First-principles data

Task: estimate the harmonic transition-state theory on RPBE//rev-vdW-DF2 result for the decomposition of SiH3F* into SiH2F* and H* over Ni/Si-terminated NiSi(010) (lattice constants ordered b < a < c) (remark: a bond is so stretched that an adsorbate may be little more than its pieces; the barrier may be too low, as DFT didn't follow the whole path).
Answer: log10 of the site-normalized backward rate constant in s⁻¹ at unit coverages, 300 °C 6.8

Task: estimate the harmonic transition-state theory on optB88-vdW//rev-vdW-DF2 result for RuCl4* → RuCl3* + Cl* on Ru/Si-terminated CsCl-type RuSi(110) with 14.4 Si/nm² preadsorbed (0.97 nm² cell) (remark: the same calculation in rev-vdW-DF2 missed its lab check on clean surfaces' barriers; the surface itself rearranges; the layer rearranges into a higher form than its reference, and a lower one may exist; an adsorbed state may be short-lived; no saddle was found on the path; further bonds break past the saddle).
Answer: log10 of the site-normalized backward rate constant in s⁻¹ at unit coverages, 300 °C -27.3

Q: What does harmonic transition-state theory on rev-vdW-DF2 give for the reaction AlH(CH3)2* → AlH(CH3)* + CH3* on Al-terminated RuAl(100) precovered with 13.0 F per nm² (1.07 nm² cell) (remark: this method missed its lab check on clean surfaces' barriers; a bond is so stretched that an adsorbate may be little more than its pieces; the layer rearranges into a higher form than its reference, and a lower one may exist; the surface itself rearranges; the barrier may be too high, as the path starts above the reactants' lowest state; the saddle has no imaginary mode on a rigid slab; the saddle is mainly another motion than the bond's breaking)?
A: The log10 of the site-normalized backward rate constant in s⁻¹ at unit coverages, 300 °C is -15.1.

Q: What does harmonic transition-state theory on RPBE//rev-vdW-DF2 give for the reaction Ir(EtCp)(chd)* → Ir(cyclo[CH2CHCHCHCHCH])(EtCp)* + H* on Ir(100) (chd: 1,3-cyclohexadiene) (remark: an adsorbate's ring lies on the surface, and has nearly left its metal)?
A: The log10 of the site-normalized backward rate constant in s⁻¹ at unit coverages, 300 °C is -13.6.